[DFT-PBEsol] InGaNAs (R3m): lattice constant a = 3.606 Å, length of lattice vector c = 19.86 Å, crystal density = 6.093 g/cm³, mean distance to the closest neighbouring atom = 2.235 Å, shortest center-to-vertex distance in the N coordination polyhedron = 2.131 Å, d_max from N to its first coordination shell = 2.163 Å